gas-phase reaction CH3CH2C(O)CHCHCCH → CHCCHCHCO + C2H5 by a collision-limit estimate on r2SCAN-D4//PBE0-D3(BJ) with Lindemann falloff (remark: not checked against measurements) → decadic logarithm of the maximum rate coefficient in s⁻¹ at 300 °C in 100 Pa of N$_{2}$ -4.4
gas-phase reaction Rh(EtCp)(cod) → Rh(EtCp) + cod, cod: 1,5-cyclooctadiene by a collision-limit estimate on r2SCAN-D4//PBE0-D3(BJ) with Lindemann falloff (remark: not checked against measurements; the products need a change of spin) → decadic logarithm of the maximum rate coefficient in s⁻¹ at 300 °C in 100 Pa of N$_{2}$ -13.2
gas-phase reaction CH3CH2NHCH3 → CH3CH2NH + CH3 by a collision-limit estimate on r2SCAN-D4//PBE0-D3(BJ) with Lindemann falloff (remark: not checked against measurements) → decadic logarithm of the maximum rate coefficient in s⁻¹ at 300 °C in 100 Pa of N$_{2}$ -9.0
gas-phase reaction Zn(C2H5)(acac) → Zn(C2H5) + acac, acac: acetylacetonate by a collision-limit estimate on r2SCAN-D4//PBE0-D3(BJ) with Lindemann falloff (remark: not checked against measurements) → decadic logarithm of the maximum rate coefficient in s⁻¹ at 300 °C in 100 Pa of N$_{2}$ -15.7
gas-phase reaction Al(N(CH3)2)I2 → Al(N(CH3)2)I + I by a collision-limit estimate on r2SCAN-D4//PBE0-D3(BJ) with Lindemann falloff (remark: not checked against measurements) → decadic logarithm of the maximum rate coefficient in s⁻¹ at 300 °C in 100 Pa of N$_{2}$ -12.8
gas-phase reaction Ir(EtCp)(cod) → Ir(cod) + EtCp, cod: 1,5-cyclooctadiene by a collision-limit estimate on ωB97M(2)//PBE0-D3(BJ) with Lindemann falloff (remark: not checked against measurements; far from the other functionals) → decadic logarithm of the maximum rate coefficient in s⁻¹ at 300 °C in 100 Pa of N$_{2}$ -25.6
the gas-phase reaction ScCp2Cl → ScCpCl + Cp by a collision-limit estimate on ωB97M-V//PBE0-D3(BJ) with Lindemann falloff (remark: not checked against measurements; unsure, as CCSD(T) disagrees) → decadic logarithm of the maximum rate coefficient in s⁻¹ at 300 °C in 100 Pa of N$_{2}$ -15.9
gas-phase reaction AlH2(CH3CH(CH3)O) → AlH(CH3CH(CH3)O) + H by a collision-limit estimate on ωB97M-V//PBE0-D3(BJ) with Lindemann falloff (remark: not checked against measurements) → decadic logarithm of the maximum rate coefficient in s⁻¹ at 300 °C in 100 Pa of N$_{2}$ -16.1
gas-phase reaction CF2CO → CF2 + CO by a collision-limit estimate on ωB97M(2)//PBE0-D3(BJ) with Lindemann falloff (remark: not checked against measurements) → decadic logarithm of the maximum rate coefficient in s⁻¹ at 300 °C in 100 Pa of N$_{2}$ 6.9
gas-phase reaction RuOF3 → RuF3 + O by a collision-limit estimate on PBE0-D3(BJ) with Lindemann falloff (remark: not checked against measurements) → decadic logarithm of the maximum rate coefficient in s⁻¹ at 300 °C in 100 Pa of N$_{2}$ -18.2
gas-phase reaction Al(C2H5)Br2 → AlBr2 + C2H5 by a collision-limit estimate on ωB97M-V//PBE0-D3(BJ) with Lindemann falloff (remark: not checked against measurements) → decadic logarithm of the maximum rate coefficient in s⁻¹ at 300 °C in 100 Pa of N$_{2}$ -10.4
gas-phase reaction WOBr3 → WOBr2 + Br by a collision-limit estimate on PBE0-D3(BJ) with Lindemann falloff (remark: not checked against measurements; a ground state's spin is unsure) → decadic logarithm of the maximum rate coefficient in s⁻¹ at 300 °C in 100 Pa of N$_{2}$ -12.0
gas-phase reaction Al(C2H5)2(CH3O) → Al(C2H5)(CH3O) + C2H5 by a collision-limit estimate on ωB97M(2)//PBE0-D3(BJ) with Lindemann falloff (remark: not checked against measurements) → decadic logarithm of the maximum rate coefficient in s⁻¹ at 300 °C in 100 Pa of N$_{2}$ -9.5
gas-phase reaction CoCp(CO)2 → CoCp(CO) + CO by a collision-limit estimate on r2SCAN-D4//PBE0-D3(BJ) with Lindemann falloff (remark: not checked against measurements; the products need a change of spin) → decadic logarithm of the maximum rate coefficient in s⁻¹ at 300 °C in 100 Pa of N$_{2}$ 1.0
the gas-phase reaction CuI → Cu + I by a collision-limit estimate on ωB97M(2)//PBE0-D3(BJ) with Lindemann falloff (remark: not checked against measurements) → decadic logarithm of the maximum rate coefficient in s⁻¹ at 300 °C in 100 Pa of N$_{2}$ -18.1
gas-phase reaction Cu(hfac)2 → Cu(CF3C(O)CHCO)(hfac) + CF3, hfac: hexafluoroacetylacetonate by a collision-limit estimate on PBE0-D3(BJ) with Lindemann falloff (remark: not checked against measurements) → decadic logarithm of the maximum rate coefficient in s⁻¹ at 300 °C in 100 Pa of N$_{2}$ -6.5
gas-phase reaction NbI5 → NbI4 + I by a collision-limit estimate on r2SCAN-D4//PBE0-D3(BJ) with Lindemann falloff (remark: not checked against measurements) → decadic logarithm of the maximum rate coefficient in s⁻¹ at 300 °C in 100 Pa of N$_{2}$ 2.3
gas-phase reaction AlH2(dmap) → AlH2(CH3NCH2CH(CH3)O) + CH3, dmap: 1-dimethylamino-2-propoxide by a collision-limit estimate on ωB97M-V//PBE0-D3(BJ) with Lindemann falloff (remark: not checked against measurements) → decadic logarithm of the maximum rate coefficient in s⁻¹ at 300 °C in 100 Pa of N$_{2}$ -10.1
the gas-phase reaction ZrBr3 → ZrBr2 + Br by a collision-limit estimate on ωB97M-V//PBE0-D3(BJ) with Lindemann falloff (remark: not checked against measurements; a ground state's spin is unsure) → decadic logarithm of the maximum rate coefficient in s⁻¹ at 300 °C in 100 Pa of N$_{2}$ -25.3
gas-phase reaction CH3N(CH3)CHO → CH3N(CH3)CO + H by a collision-limit estimate on ωB97M-V//PBE0-D3(BJ) with Lindemann falloff (remark: not checked against measurements) → decadic logarithm of the maximum rate coefficient in s⁻¹ at 300 °C in 100 Pa of N$_{2}$ -18.9
gas-phase reaction AlH(CH3)F → AlHF + CH3 by a collision-limit estimate on PBE0-D3(BJ) with Lindemann falloff (remark: not checked against measurements) → decadic logarithm of the maximum rate coefficient in s⁻¹ at 300 °C in 100 Pa of N$_{2}$ -13.7
the gas-phase reaction CHCCHCCCHCHO → CHCCHCCCH + HCO by a collision-limit estimate on ωB97M(2)//PBE0-D3(BJ) with Lindemann falloff (remark: not checked against measurements) → decadic logarithm of the maximum rate coefficient in s⁻¹ at 300 °C in 100 Pa of N$_{2}$ -10.6
gas-phase reaction Co(tmeda)Cl2 → Co(tmeda)Cl + Cl, tmeda: tetramethylethylenediamine by a collision-limit estimate on PBE0-D3(BJ) with Lindemann falloff (remark: not checked against measurements) → decadic logarithm of the maximum rate coefficient in s⁻¹ at 300 °C in 100 Pa of N$_{2}$ -21.4
gas-phase reaction TiBr3 → TiBr2 + Br by a collision-limit estimate on PBE0-D3(BJ) with Lindemann falloff (remark: not checked against measurements) → decadic logarithm of the maximum rate coefficient in s⁻¹ at 300 °C in 100 Pa of N$_{2}$ -19.2